PET-OMat-S+D3(BJ) (machine-learned potential) run on Te7Se5 in P1 finished: vt (polycrystal) = 1.509 km s⁻¹, elastic-constant Debye temperature TD = 163.2 K
MACE-MPA-0 (machine-learned potential) run on SnPb3Si4C5Ge3 in Pm finished: vt (polycrystal) = 2.038 km s⁻¹, elastic-constant Debye temperature TD = 259.6 K
DFT (PBE) run on ordered Zn0.5Cd0.5O in P4/mmm finished: vt (polycrystal) = 2.631 km s⁻¹, elastic-constant Debye temperature TD = 382.7 K
DFT (PBEsol) run on Sn3Ge3SeS2Te3 in Cm finished: vt (polycrystal) = 2.185 km s⁻¹, elastic-constant Debye temperature TD = 244.7 K
PET-MAD-S 1.6 (machine-learned potential) run on ordered In0.5Ga0.5BSb2 in Cm finished: vt (polycrystal) = 2.498 km s⁻¹, elastic-constant Debye temperature TD = 284.8 K
SevenNet-0 (machine-learned potential) run on ordered Hf0.25Zr0.75O2 in P1 finished: vt (polycrystal) = 3.480 km s⁻¹, elastic-constant Debye temperature TD = 503.8 K
DFT (PBEsol) run on kappa-Fe3AlC in Pm-3m (remark: doubtful) finished: vt (polycrystal) = 4.558 km s⁻¹, elastic-constant Debye temperature TD = 693.0 K
Stillinger-Weber (force field) run on ordered Zn0.375Hg0.125Cd0.5Te in C2 finished: vt (polycrystal) = 1.787 km s⁻¹, elastic-constant Debye temperature TD = 188.1 K